Compound, System, Method, Remark, Result
"substrate-free Hf₀.₅Zr₀.₅O₂ film 4 cation layers thick, cut parallel to the (001) plane of the tetragonal P42/nmc crystal", "indices defined for lattice constants 3.6, 3.6, 5.2 Å, hafnium and zirconium occupying alternate planes, double-sided adsorption with 2 H₂O per side in a 26 Å² cell", PBEsol on r2SCAN+rVV10 geometries, not checked against measurements; it may have no barrier to the lower form; sensitive to the arrangement of H; only metastable, magnitude of the difference between its faces' vacuum levels 0.54 eV
"substrate-free ZrO₂ film 8 cation layers thick, cut parallel to the (1̄01) plane of the monoclinic P21/c crystal", surface loading of 5 H₂O for every 35 Å² of each face, r2SCAN+rVV10, not checked against measurements; some molecules are loosely bound and turn easily; sensitive to the arrangement of H, "magnitude of the difference between its faces' vacuum levels 0.00 eV; change in ionisation energy from the bare film (from the bulk band edge, mean of both faces) -0.43 eV"
free-standing wurtzite (P6_3mc) AlN(101̄0) slab with 6 cation layers, "2×1 slab model with a 31 Å² cross section, 3 H₂O added to each of its two faces", r2SCAN+rVV10, not checked against measurements; some molecules are loosely bound and turn easily; sensitive to the arrangement of H, "magnitude of the difference between its faces' vacuum levels 0.00 eV; change in ionisation energy from the bare film (from the bulk band edge, mean of both faces) 0.21 eV"
a free-standing (100) film of 6 cation layers cut from polar orthorhombic (Pca21) HfO2, "polar axis c, with 3 H2O taken up on each face per 25 Å² cell", PBEsol on r2SCAN+rVV10 geometries, not checked against measurements; some molecules are loosely bound and turn easily; sensitive to the arrangement of H, magnitude of the difference between its faces' vacuum levels 0.03 eV
free-standing wurtzite (P6_3mc) ZnO(112̄0) slab with 10 cation layers, surface loading of 1 HF for every 29 Å² of each face, PBEsol on r2SCAN+rVV10 geometries, not checked against measurements; sensitive to the arrangement of H, magnitude of the difference between its faces' vacuum levels 0.01 eV
free-standing (101̄0)-cut membrane of corundum-structured Al₂O₃ (R3̄c) comprising 12 cationic layers, "Miller indices referred to a 4.8 × 4.8 × 13.0 Å cell, 3 HF adsorbed per 62 Å² surface cell on each side", LDA on r2SCAN+rVV10 geometries, not checked against measurements; sensitive to the arrangement of H, magnitude of the difference between its faces' vacuum levels 0.00 eV
a free-standing (101) film of 4 cation layers cut from anatase (I41/amd) TiO2, "2×1 cell, with 4 H2O taken up on each face per 39 Å² cell", r2SCAN+rVV10, not checked against measurements; some molecules are loosely bound and turn easily; sensitive to the arrangement of H, "magnitude of the difference between its faces' vacuum levels 0.01 eV; change in ionisation energy from the bare film (from the bulk band edge, mean of both faces) -0.13 eV"
a free-standing (010) film of 10 cation layers cut from β (C2/m) Ga2O3, "indexed on a 12.2 × 3.0 × 5.8 Å cell, with 7 H2O taken up on each face per 69 Å² cell", r2SCAN on r2SCAN+rVV10 geometries, not checked against measurements; some molecules are loosely bound and turn easily; sensitive to the arrangement of H, magnitude of the difference between its faces' vacuum levels 0.00 eV
a free-standing (110) film of 10 cation layers cut from rock salt (Fm-3m) MgO, "2×2 cell, with 2 NH3 taken up on each face per 50 Å² cell", r2SCAN on r2SCAN+rVV10 geometries, not checked against measurements; sensitive to the arrangement of H, magnitude of the difference between its faces' vacuum levels 0.01 eV